DFT results

Nb2Ta [No. 123] by r2SCAN+SOC => density of states within about 0.4 eV of the Fermi level 1.350 states/eV per atom
VAu [P4/mmm] by GGA-PBEsol => density of states within about 0.4 eV of the Fermi level 1.188 states/eV per atom, highest zone-centre vibration of the computed cell 235.9 cm⁻¹
Fe6BGe2 [P-62m] by GGA-PBEsol => density of states within about 0.4 eV of the Fermi level 0.670 states/eV per atom, spin polarisation near the Fermi level -44.38 %, shear modulus (Hill average) 88.84 GPa, Young's modulus (Hill average) 232.0 GPa, elastic constant C11 318.2 GPa, elastic constant C12 169.2 GPa
Zn2Ag4Y [No. 139] by GGA-PBEsol => density of states within about 0.4 eV of the Fermi level 0.424 states/eV per atom, shear modulus (Hill average) 25.68 GPa, Young's modulus (Hill average) 71.07 GPa, elastic constant C11 130.1 GPa, elastic constant C12 104.1 GPa, elastic constant C13 65.01 GPa